| compound | symmetry | case | method | remark | result |
|---|---|---|---|---|---|
| hexagonal La2O3 | P-3m1 | cobalt at the lanthanum position, charge +1, spin 5/2, about C3v symmetry, nucleus: O with 1 Co at 1.79 Å and 3 La at 2.62 to 2.70 Å, 1.79 Å from the atom with the most spin, mean of 3 alike | PBEsol on HSE06 geometries | - | isotropic ¹⁷O hyperfine coupling a -9.50 MHz; axial ¹⁷O hyperfine coupling b (A∥ = a + 2b) 1.66 MHz; quadrupole coupling eQVzz/h of ¹⁷O 1.90 MHz; net spin on the atom (in its Voronoi cell) 0.467 electrons |
| theta-Al2O3 | - | gallium at the aluminum position paired with an oxygen vacancy defect, charge -1, spin 1/2, on the Al site with 4 O at a mean 1.77 Å and the O site with 3 Al at a mean 1.79 Å, about C1 symmetry, nucleus: O with 3 Al at 1.88 to 1.94 Å and 1 Ga at 1.99 Å, 4.54 Å from the atom with the most spin | HSE | - | isotropic ¹⁷O hyperfine coupling a -66.6 MHz; axial ¹⁷O hyperfine coupling b (A∥ = a + 2b) -6.48 MHz; quadrupole coupling eQVzz/h of ¹⁷O -0.59 MHz; field-gradient asymmetry η 0.07; net spin on the atom (in its Voronoi cell) 0.045 electrons; net s spin on the atom (in its PAW sphere) 0.007 electrons |
| monoclinic ZrO2 | P2_1/c | niobium at the zirconium position paired with interstitial oxygen, charge -2, spin 1/2, about C1 symmetry, nucleus: O with 2 Zr at 2.03 to 2.13 Å and 1 Nb at 2.06 Å, 2.06 Å from the atom with the most spin | HSE | - | isotropic ¹⁷O hyperfine coupling a 3.06 MHz; axial ¹⁷O hyperfine coupling b (A∥ = a + 2b) -4.18 MHz; quadrupole coupling eQVzz/h of ¹⁷O -1.73 MHz; field-gradient asymmetry η 0.78; net spin on the atom (in its Voronoi cell) 0.037 electrons; net p spin on the atom (in its PAW sphere) 0.008 electrons |
| MgO (magnesium oxide) | - | nitrogen at the oxygen position paired with nitrogen at the oxygen position, charge +1, spin 1/2, about D2h symmetry, nucleus: O with 6 Mg at 2.06 to 2.15 Å, 3.35 Å from the atom with the most spin, mean of 8 alike | r2SCAN on HSE06 geometries | this charge is never the stable one; in a test radical the isotropic part was over 25% off the all-electron value | isotropic ¹⁷O hyperfine coupling a -0.80 MHz; axial ¹⁷O hyperfine coupling b (A∥ = a + 2b) -0.58 MHz |